Relaxed structures from a DFT study of Cd on In's site next to interstitial H in InP (F-43m)

They can include metastable forms, forms that only their symmetry keeps from distorting, and reference structures, such as a clean host or a free molecule. Many lattices were held, and may come from another functional. Learned potentials proposed many of the starting structures, and made any amorphous part.

A supercell with the defect (1 Cd, 1 H, 107 In and 108 P atoms), relaxed in r2SCAN:
217
Lattice="0 0 17.7201 0 17.7203 0 -17.7203 0 0" pbc="T T T"
In -11.811 0.001 0
In -8.862 2.958 0.001
In -11.811 5.906 0.004
In -5.91 5.913 0
In -14.766 8.864 0.005
In -8.861 8.86 0.002
In -2.956 8.865 0
In -17.717 11.812 0.002
In -11.814 11.814 0.005
In -5.909 11.809 0.001
In -14.759 14.761 0
In -8.864 14.764 0.001
In -2.959 14.751 0.001
In -5.922 17.717 0.003
In -3.031 3.005 0.074
In -17.671 17.644 0.076
P -16.231 1.486 1.481
P -10.335 1.477 1.477
P -4.466 1.467 1.511
P -13.281 4.43 1.486
P -7.383 4.432 1.478
P -1.467 4.444 1.479
P -16.244 7.394 1.486
P -10.335 7.385 1.48
P -4.429 7.384 1.477
P -13.288 10.339 1.481
P -7.384 10.335 1.48
P -1.477 10.338 1.478
P -16.24 13.289 1.478
P -10.338 13.29 1.48
P -4.435 13.284 1.483
P -13.288 16.244 1.477
P -7.39 16.239 1.482
P -1.49 16.208 1.512
In -14.759 0 2.959
In -8.864 -0.001 2.956
In -2.959 -0.002 2.969
In -11.807 2.955 2.958
In -5.931 2.957 2.979
In -0.004 2.953 2.957
In -14.766 5.908 2.951
In -8.859 5.909 2.956
In -2.953 5.913 2.958
In -11.813 8.862 2.956
In -5.907 8.857 2.956
In 0.001 8.867 2.96
In -14.764 11.813 2.955
In -8.863 11.813 2.957
In -2.954 11.809 2.955
In -17.716 14.744 2.976
In -11.815 14.766 2.954
In -5.91 14.765 2.956
P -13.286 1.479 4.433
P -7.395 1.47 4.442
P -1.477 1.477 4.434
P -16.242 4.43 4.428
P -10.335 4.433 4.433
P -4.43 4.432 4.431
P -13.289 7.383 4.429
P -7.383 7.384 4.431
P -1.476 7.387 4.433
P -16.239 10.34 4.434
P -10.337 10.337 4.432
P -4.433 10.336 4.431
P -13.289 13.289 4.431
P -7.384 13.288 4.432
P -1.483 13.279 4.442
P -16.24 16.243 4.431
P -10.338 16.24 4.43
P -4.435 16.238 4.437
In -17.717 -0.002 5.908
In -5.909 -0.001 5.912
In -14.765 2.954 5.908
In -8.861 2.958 5.908
In -2.954 2.956 5.909
In -11.813 5.91 5.907
In -5.908 5.909 5.907
In 0 5.907 5.905
In -14.762 8.861 5.905
In -8.861 8.86 5.906
In -2.957 8.859 5.906
In -17.717 11.811 5.909
In -11.813 11.812 5.907
In -5.909 11.812 5.908
In -14.764 14.765 5.907
In -8.863 14.763 5.907
In -2.955 14.765 5.911
In -11.814 17.716 5.906
P -16.242 1.477 7.383
P -10.331 1.473 7.376
P -4.432 1.478 7.381
P -13.289 4.433 7.382
P -7.386 4.434 7.38
P -1.475 4.432 7.383
P -16.24 7.383 7.382
P -10.337 7.385 7.384
P -4.434 7.385 7.381
P -13.288 10.337 7.383
P -7.385 10.336 7.384
P -1.481 10.341 7.379
P -16.239 13.287 7.38
P -10.337 13.288 7.383
P -4.433 13.289 7.384
P -13.288 16.24 7.381
P -7.384 16.24 7.385
P -1.477 16.243 7.382
In -11.797 2.959 8.845
In -17.715 8.873 8.847
In -2.955 0.001 8.856
In -17.713 2.962 8.861
In -5.911 2.957 8.853
In -14.768 5.903 8.865
In -8.859 5.909 8.86
In -2.959 5.906 8.855
In -11.815 8.86 8.86
In -5.906 8.861 8.859
In -14.762 11.815 8.859
In -8.86 11.814 8.86
In -2.957 11.814 8.861
In -11.814 14.764 8.857
In -5.907 14.764 8.863
In 0 14.76 8.853
In -14.766 17.715 8.856
In -8.86 17.718 8.86
P -13.26 1.466 10.307
P -7.385 1.479 10.334
P -1.475 1.477 10.326
P -16.241 4.433 10.347
P -10.335 4.434 10.336
P -4.438 4.43 10.329
P -13.289 7.384 10.336
P -7.382 7.384 10.336
P -1.489 7.411 10.309
P -16.24 10.339 10.337
P -10.337 10.337 10.335
P -4.434 10.339 10.335
P -13.289 13.291 10.337
P -7.383 13.289 10.336
P -1.476 13.287 10.333
P -16.244 16.233 10.326
P -10.335 16.24 10.335
P -4.429 16.244 10.336
In -17.71 0.008 11.797
In -5.91 0 11.807
In -14.734 2.927 11.782
In -8.862 2.957 11.813
In -2.943 2.963 11.798
In -11.816 5.906 11.814
In -5.906 5.908 11.811
In -0.029 5.936 11.785
In -14.768 8.855 11.816
In -8.859 8.86 11.811
In -2.959 8.865 11.814
In -11.813 11.813 11.81
In -5.908 11.813 11.811
In 0 11.815 11.813
In -14.766 14.769 11.812
In -8.858 14.764 11.811
In -2.953 14.762 11.807
In -11.81 17.716 11.814
P -16.202 1.442 13.249
P -10.337 1.478 13.287
P -4.433 1.488 13.276
P -13.298 4.433 13.288
P -7.381 4.43 13.29
P -1.509 4.467 13.254
P -16.241 7.374 13.287
P -10.335 7.384 13.286
P -4.439 7.391 13.29
P -13.289 10.338 13.287
P -7.386 10.34 13.286
P -1.476 10.338 13.288
P -16.242 13.292 13.29
P -10.335 13.287 13.287
P -4.43 13.288 13.288
P -13.281 16.234 13.29
P -7.383 16.242 13.288
P -1.467 16.24 13.276
Cd -17.354 3.313 14.402
In -3.03 17.646 14.715
In -14.75 0.008 14.757
In -8.862 -0.001 14.762
In -11.813 2.96 14.759
In -5.909 2.951 14.768
In -14.736 5.937 14.793
In -8.862 5.907 14.763
In -2.943 5.924 14.757
In -17.713 8.86 14.758
In -11.798 8.874 14.761
In -5.911 8.867 14.763
In -14.765 11.813 14.766
In -8.862 11.811 14.762
In -2.954 11.811 14.764
In -5.931 14.741 14.763
In -11.807 14.763 14.766
In -0.004 14.763 14.767
H -0.873 2.085 15.642
P -13.279 1.479 16.242
P -7.387 1.477 16.243
P -10.337 4.432 16.241
P -4.433 4.444 16.232
P -7.385 7.386 16.241
P -1.475 7.395 16.243
P -16.242 10.337 16.243
P -10.332 10.343 16.247
P -4.432 10.339 16.243
P -13.286 13.287 16.242
P -7.395 13.278 16.25
P -1.477 13.286 16.243
P -16.231 16.239 16.234
P -10.335 16.243 16.243
P -16.206 4.469 16.275
P -13.261 7.412 16.254
P -4.466 16.209 16.253
P -1.689 1.265 16.456
In -14.752 2.964 17.711
In -17.709 5.923 17.711

A supercell with the defect (1 Cd, 107 In and 108 P atoms, charge -1), relaxed in r2SCAN:
216
Lattice="0 0 17.7201 0 17.7203 0 -17.7203 0 0" pbc="T T T"
In -11.826 0 0
In -5.894 0 0
Cd 0.001 0 0
In -14.78 2.941 0.027
In -8.86 2.952 0
In -11.811 5.909 -0.001
In -5.909 5.909 0
In 0 5.894 0
In -14.768 8.86 0
In -8.86 8.86 0
In -2.952 8.86 0
In -11.812 11.812 0
In -5.909 11.812 -0.001
In 0 11.826 0
In -8.86 14.768 0
In -2.94 14.78 0.027
P -16.249 1.472 1.471
P -10.339 1.476 1.476
P -4.419 1.477 1.477
P -13.282 4.438 1.476
P -7.382 4.429 1.478
P -1.476 4.419 1.477
P -16.244 7.382 1.476
P -10.335 7.386 1.479
P -4.429 7.383 1.478
P -13.292 10.338 1.477
P -7.386 10.335 1.479
P -1.476 10.339 1.476
P -16.244 13.302 1.476
P -10.338 13.292 1.477
P -4.438 13.283 1.476
P -13.301 16.244 1.476
P -7.382 16.244 1.476
P -1.472 16.25 1.471
In -14.78 0.028 2.94
In -17.693 2.941 2.941
In -5.898 2.947 2.947
In -2.947 5.898 2.947
In -14.774 11.823 2.946
In -11.823 14.774 2.946
In -0.028 14.78 2.94
In -2.94 17.693 2.94
In -8.86 0 2.952
In -11.816 2.954 2.954
In -14.767 5.904 2.953
In -8.858 5.904 2.954
In -11.817 8.863 2.953
In -5.904 8.858 2.954
In 0 8.86 2.952
In -8.863 11.817 2.953
In -2.954 11.816 2.954
In -5.904 14.767 2.953
P -13.283 1.476 4.437
P -7.383 1.478 4.429
P -1.477 1.477 4.419
P -16.244 4.438 4.438
P -10.336 4.431 4.431
P -4.429 4.429 4.429
P -13.289 7.384 4.431
P -7.383 7.383 4.431
P -1.478 7.383 4.429
P -16.243 10.338 4.428
P -10.338 10.338 4.43
P -4.431 10.336 4.431
P -13.292 13.292 4.429
P -7.384 13.289 4.431
P -1.476 13.283 4.437
P -16.244 16.244 4.419
P -10.338 16.243 4.428
P -4.438 16.244 4.438
In -11.812 0 5.909
In -5.909 0.001 5.909
In 0 0 5.894
In -2.947 2.947 5.898
In -14.767 2.954 5.904
In -8.858 2.954 5.904
In -11.814 5.907 5.906
In -5.905 5.905 5.905
In -0.001 5.909 5.909
In -14.767 8.863 5.903
In -8.861 8.861 5.904
In -2.954 8.858 5.904
In -11.816 11.816 5.904
In -5.907 11.814 5.906
In 0 11.812 5.909
In -14.774 14.774 5.898
In -8.863 14.767 5.903
In -2.954 14.767 5.904
P -16.245 1.476 7.382
P -10.335 1.479 7.385
P -4.429 1.478 7.383
P -13.289 4.431 7.384
P -7.383 4.43 7.383
P -1.478 4.429 7.383
P -16.242 7.386 7.385
P -10.336 7.384 7.384
P -4.431 7.383 7.383
P -13.29 10.338 7.383
P -7.384 10.336 7.384
P -1.479 10.335 7.385
P -16.243 13.292 7.382
P -10.338 13.29 7.383
P -4.431 13.289 7.384
P -13.292 16.243 7.382
P -7.386 16.242 7.385
P -1.476 16.245 7.382
In -14.768 0 8.86
In -8.86 0 8.86
In -2.952 0 8.86
In -11.816 2.954 8.862
In -5.904 2.954 8.857
In 0 2.952 8.86
In -14.767 5.904 8.863
In -8.86 5.904 8.86
In -2.954 5.904 8.858
In -11.816 8.861 8.86
In -5.904 8.86 8.86
In -0.001 8.86 8.86
In -14.767 11.817 8.857
In -8.861 11.816 8.86
In -2.954 11.817 8.863
In -11.817 14.767 8.857
In -5.904 14.767 8.863
In 0 14.768 8.86
P -13.291 1.478 10.337
P -7.385 1.479 10.335
P -1.476 1.476 10.339
P -16.242 4.429 10.338
P -10.337 4.431 10.337
P -4.431 4.43 10.337
P -13.29 7.383 10.337
P -7.384 7.384 10.336
P -1.479 7.385 10.335
P -16.242 10.335 10.334
P -10.336 10.336 10.336
P -4.43 10.337 10.337
P -13.289 13.289 10.336
P -7.383 13.29 10.337
P -1.478 13.291 10.337
P -16.244 16.244 10.338
P -10.335 16.242 10.335
P -4.429 16.242 10.338
In -11.811 0.001 11.811
In -5.909 0 11.811
In 0 0 11.826
In -14.773 2.947 11.822
In -8.863 2.954 11.816
In -2.953 2.953 11.816
In -11.815 5.905 11.815
In -5.906 5.906 11.814
In 0.001 5.909 11.811
In -14.767 8.858 11.816
In -8.86 8.86 11.816
In -2.954 8.863 11.817
In -11.814 11.814 11.813
In -5.905 11.815 11.815
In -0.001 11.811 11.811
In -14.767 14.767 11.816
In -8.858 14.767 11.816
In -2.947 14.774 11.822
P -16.243 1.476 13.301
P -10.337 1.478 13.291
P -4.437 1.476 13.283
P -13.291 4.429 13.291
P -7.383 4.43 13.29
P -1.475 4.437 13.283
P -16.242 7.383 13.291
P -10.337 7.383 13.29
P -4.431 7.383 13.29
P -13.289 10.336 13.289
P -7.383 10.337 13.29
P -1.478 10.338 13.291
P -16.244 13.282 13.282
P -10.336 13.289 13.289
P -4.429 13.291 13.291
P -13.282 16.244 13.282
P -7.382 16.242 13.291
P -1.476 16.243 13.301
In -8.86 0 14.768
In -2.94 0.026 14.78
In -11.822 2.947 14.773
In -0.026 2.94 14.78
In -5.904 2.953 14.767
In -14.773 5.898 14.773
In -8.863 5.904 14.766
In -2.953 5.904 14.767
In -11.816 8.858 14.766
In -5.904 8.863 14.766
In 0 8.86 14.768
In -14.767 11.816 14.766
In -8.858 11.817 14.766
In -2.947 11.822 14.773
In -17.693 14.78 14.779
In -11.816 14.767 14.766
In -5.898 14.774 14.773
In -14.78 17.693 14.779
P -13.301 1.477 16.243
P -7.381 1.476 16.244
P -1.47 1.47 16.25
P -16.243 4.419 16.244
P -10.337 4.429 16.242
P -4.437 4.437 16.245
P -13.291 7.383 16.242
P -7.385 7.385 16.242
P -1.476 7.381 16.244
P -16.245 10.339 16.244
P -10.335 10.335 16.241
P -4.429 10.338 16.243
P -13.283 13.283 16.244
P -7.383 13.291 16.242
P -1.477 13.301 16.243
P -16.249 16.25 16.248
P -10.339 16.245 16.244
P -4.419 16.243 16.244
In -2.94 2.94 17.693
In -14.78 14.78 17.693
